Q: What does r2SCAN+rVV10 give for STeTi [P-3m1, trigonal]?
A: The lowest optical phonon at the zone centre (negative if imaginary) is 32.57 cm⁻¹.

Task: estimate the hybrid DFT (HSE06) result for Ba2FeLaO6 [Fm-3m, cubic] (remark: not the ground state; without LO-TO splitting).
Answer: top optical phonon 702 cm-1

Task: estimate the DFT (r2SCAN) result for Zr5C2N3 [P-6m2].
Answer: density 6.765 g/cm³, mean distance to the nearest neighbour 2.330 Å, lattice constant a 3.190 Å, lattice constant c 14.54 Å and mean distance from the Zr site to its 6 nearest neighbours 2.347 Å

Q: What does hybrid DFT (HSE06) give for GeS12Si5 [C2, monoclinic] (remark: doubtful: it includes the strain energy of another functional's geometry)?
A: The energy of mixing from GeS2 and SiS2 in the Fdd2 structure is -1.262 meV/atom.

Task: estimate the DFT (r2SCAN) result for CaCr4MnSe8 [F-43m, cubic] ([111] axis strained uniaxially by +0.5%).
Answer: net moment 1.21 μB/atom

Q: What does PET-MAD-S 1.6 (machine-learned potential) give for Hf4AlPC2 [P-6m2]?
A: The elastic constant C44 is 136.7 GPa, the Poisson's ratio (Hill average) is 0.185, the longitudinal speed of sound in a polycrystal is 5.444 km/s, the transverse speed of sound in a polycrystal is 3.385 km/s and the elastic Debye temperature is 443.7 K.

Task: estimate the AM05 result for alpha-Pt2Si (+2.4% isotropic strain within the (100) plane).
Answer: lowest optical phonon at the zone centre (negative if imaginary) 124.8 cm⁻¹

Q: What does DFT-LDA give for MgOSc2 [R3m, rhombohedral]?
A: The density of states within about 0.2 eV of the Fermi level is 0.728 states/eV per atom and the mean Fermi velocity is 2.629 10⁵ m/s.

Task: estimate the DFT (PBEsol) result for Ag3F7Hf [Cm, monoclinic].
Answer: elastic Debye temperature 168.6 K

Q: What does DFT (PBEsol) give for Mg2AuAg [Fm-3m] (started as Fm-3m)?
A: The energy of formation is -0.44 eV/atom.

Task: estimate the hybrid DFT (HSE06) result for SrGeN2 [I-42d].
Answer: lattice constant a 5.619 Å, lattice constant c 7.245 Å, density 5.468 g/cm³ and mean distance to the nearest neighbour 2.049 Å

Q: What does DFT (PBEsol) give for CuIr2Zn5 [I4/mmm, tetragonal] (remark: doubtful: the average over energy may be far from the value at the Fermi level itself, and can even change the other way)?
A: The density of states within about 0.2 eV of the Fermi level is 0.374 states/eV per atom.